DFT results

C in Fd-3m, Ga on C's site, charge +1, spin 1, about C3v symmetry, nucleus: C with 4 C at 1.51 to 1.56 Å, 1.51 Å from the atom with the most spin, mean of 6 alike by DD-PBE0 on HSE06 geometries (remark: probably depends on the cell's size) → isotropic ¹³C hyperfine coupling constant -3.12 MHz, b(¹³C) (where A∥ = a + 2b) 1.74 MHz, atomic spin population (Voronoi partitioning) 0.024 electrons
hafnium(IV) oxide in Pca2₁, C–Ta complex (C_O–Ta_Hf), charge 0, spin 1/2, on the O site with 3 Hf at a mean 2.10 Å, about C1 symmetry, nucleus: C with 1 Ta at 1.96 Å and 2 Hf at 2.23 to 2.24 Å, part of the defect and with the most spin by PBEsol on HSE06 geometries (remark: this charge is never the stable one; the electron may be partly the host's own) → isotropic ¹³C hyperfine coupling constant 31.5 MHz, b(¹³C) (where A∥ = a + 2b) 48.7 MHz, atomic spin population (Voronoi partitioning) 0.611 electrons
4H-carborundum, Si–C complex (Si_C–Cᵢ), 4H polytype, charge +1, spin 1/2, on the quasi-cubic site of C, about Cs symmetry, nucleus: C with 1 C at 1.43 Å and 3 Si at 1.80 to 1.91 Å, part of the defect and with the most spin by HSE06 (remark: this charge is never the stable one) → isotropic ¹³C hyperfine coupling constant 68.7 MHz, b(¹³C) (where A∥ = a + 2b) 55.7 MHz, atomic spin population (Voronoi partitioning) 0.561 electrons, s contribution to the site's PAW-sphere spin magnetisation 0.020 electrons, site-projected net spin of p character (PAW sphere) 0.308 electrons
ordered Hf₀.₅Zr₀.₅O₂ in Pc, C–La complex (C_O–La_Zr), polar orthorhombic phase, Hf and Zr in alternate (001) planes, charge 0, spin 1/2, on the O site with 1 Hf and 2 Zr at a mean 2.11 Å, about C1 symmetry, nucleus: C with 1 O at 1.44 Å, 1 Hf at 2.16 Å, 2 Zr at 2.18 to 2.88 Å and 1 La at 2.53 Å, part of the defect and with the most spin by r2SCAN on HSE06 geometries (remark: in a test radical the isotropic part was over 25% off the all-electron value) → isotropic ¹³C hyperfine coupling constant 125 MHz, b(¹³C) (where A∥ = a + 2b) 64.3 MHz
h-BN in P63/mmc, C on N's site next to C on N's site, at the measured lattice, charge +1, spin 1/2, about C2v symmetry, nucleus: C with 3 B at 1.51 to 1.54 Å, part of the defect and with the most spin, mean of 2 alike by DD-PBE0 on HSE06 geometries → isotropic ¹³C hyperfine coupling constant 13.3 MHz, b(¹³C) (where A∥ = a + 2b) 24.1 MHz, atomic spin population (Voronoi partitioning) 0.277 electrons